BaSrH<sub>2</sub>Br<sub>4</sub> [P1], P1-type order, 50% pairs of dissimilar atoms
functional: PET-OMat-S (machine-learned potential)
heat of formation: -1.7 eV/atom

ScIrSi3 [I4mm]
functional: r²SCAN
heat of formation: -0.7 eV/atom

Nb2GeAs3 [P-4m2]
functional: LDA
heat of formation: -0.5 eV/atom

Cu<sub>4</sub>NiCd [P4/mmm]
functional: MS-B86bl
remark: doubtful: it includes the strain energy of another functional's geometry
heat of formation: 0.1 eV/atom

ZrPdSb [Pnma]
functional: r²SCAN
heat of formation: -0.8 eV/atom

Ta<sub>5</sub>Sb [P-62m]
functional: WC
remark: doubtful: it includes the strain energy of another functional's geometry
heat of formation: 0.2 eV/atom

MgZrPd2 [Cmmm]
functional: LDA
remark: doubtful: it includes the strain energy of another functional's geometry
heat of formation: -0.7 eV/atom

PbNb<sub>6</sub>O<sub>16</sub> [Amm2]
functional: HSE06
heat of formation: -2.6 eV/atom

Nb<sub>3</sub>Au<sub>2</sub> [I4/mmm]
functional: HSE06
remark: doubtful: it includes the strain energy of another functional's geometry
heat of formation: -0.2 eV/atom

Ba<sub>2</sub>RuHgO<sub>6</sub> [Fm-3m]
functional: PBEsol
heat of formation: -1.6 eV/atom

Co<sub>8</sub>NiAg [P3m1]
functional: r²SCAN
remark: doubtful: it includes the strain energy of another functional's geometry
heat of formation: 0.1 eV/atom

Sc<sub>4</sub>Sb<sub>2</sub>PTe [P4/mmm]
functional: mBEEF
heat of formation: -1.2 eV/atom